Calculations on SiMeCl3 adsorbed on bare monoclinic HfO2(-111) (undissociated, 0.76 molecules/nm²) with r2SCAN+rVV10 (remark: at best metastable, as a reacted form is lower in r2SCAN+rVV10) yield a substrate deformation energy E_def,sub of 1.04 eV, an adsorbate contribution to the deformation energy of 2.26 eV, a ΔE_int of the deformed adsorbate and slab of -4.86 eV and a change in nonlocal dispersion energy on adsorption of -0.52 eV.

Calculations on AsH3 adsorbate on the clean (111) surface of nickel (undissociated, 1.20 molecules/nm²) with r2SCAN+rVV10 (remark: at best metastable, as a reacted form is lower in r2SCAN+rVV10) yield a substrate deformation energy E_def,sub of 0.04 eV, an adsorbate contribution to the deformation energy of 0.06 eV, a ΔE_int of the deformed adsorbate and slab of -1.21 eV, a change in nonlocal dispersion energy on adsorption of -0.26 eV, a change in zero-point energy upon adsorption of 0.05 eV and a maximum adsorbate vibrational wavenumber (harmonic approximation) of 2192 cm⁻¹.